First-principles data

We ran r2SCAN shifted to the HSE06 gap on rhombohedral KCeON (#160) and found that its lowest photon energy with direct absorption coefficient α_dir ≥ 1 μm⁻¹ is 3.23 eV, its calculated E_onset − Eg is 0.02 eV, its lowest photon energy with direct absorption coefficient α_dir ≥ 10 μm⁻¹ is 3.27 eV, its optical absorption coefficient for vertical transitions at a wavelength of 589 nm is 0.00 per μm and its maximum theoretical PV efficiency for a 0.5-micrometer-thick absorber (direct absorption only) is 2.6 %.
We ran r2SCAN+rVV10 on the 155Gd Mössbauer effect in orthorhombic BaGdCuSe2S (#63) and found that its isomer shift δ at the Gd site referred to a source embedded in SmPd3 is 0.54 mm/s, its quadrupole coupling eQV_zz at the Gd site is -1.61 mm/s, its EFG tensor eigenvalue Vzz for Gd is -3.66 ×10²¹ V/m² and its EFG asymmetry (Gd) is 0.63.
When TlAgCeF6 (P-31c) is calculated with r2SCAN, the ⟨V_Bader⟩(Tl) is 32.6 Å^3, the ⟨V_Bader⟩(Ag) is 21.2 Å^3, the ⟨V_Bader⟩(Ce) is 16.0 Å^3 and the ⟨V_Bader⟩(F) is 18.0 Å^3.
We ran r2SCAN+rVV10 on orthorhombic Ba3Pt4Bi4 (#71) and found that its shear elastic modulus is 16.4 GPa, its Young modulus is 45.7 GPa, its Poisson ratio (ν) is 0.39, its ρ_calc is 10.6 g/cm^3, its bulk modulus under hydrostatic loading is 67.4 GPa and its A^U is 5.8.
When orthorhombic TaNi3Pd2 (#65) is calculated with r2SCAN, the elastic constant C11 is 304 GPa, the elastic constant C12 is 172 GPa, the elastic constant C13 is 180 GPa, the elastic constant C22 is 307 GPa, the elastic constant C23 is 175 GPa and the elastic constant C33 is 279 GPa.
When tetragonal CsRb2Ga9 (#119) is calculated with r2SCAN shifted to the HSE06 gap, the ordinary refractive index at 589 nm is 4.23 and the index of refraction along c at a wavelength of 589 nm is 5.69.
We ran r2SCAN+rVV10 on monoclinic CuNb2S6 (#12) and found that its unscreened Drude plasma frequency ħω_p is 1.86 eV, its smallest principal Drude plasma energy ħω_p is 0.91 eV, its energy of the lowest plasmon mode is 9.47 eV, its solar energy absorption of an opaque layer is 65 %, its visible light transmission (VLT) through a 10 nm film is 38 % and its hyperbolic bandwidth is 0.06 eV.
We ran r2SCAN on LiEu2Pd4Si3 (P-4m2) and found that its resistivity–mean free path product along the worst axis is 27.0 ×10⁻¹⁶ Ω m².